DFT results

| formula | symmetry | case | method | theoretical bandgap [eV] |
|---|---|---|---|---|
| InGaAlP3 | P3m1, No. 156 | - | PBE0 | 2.71 |
| NaTlZn2F6 | Pmm2, No. 25 | pressure: 5 GPa | GGA-PBEsol | 3.85 |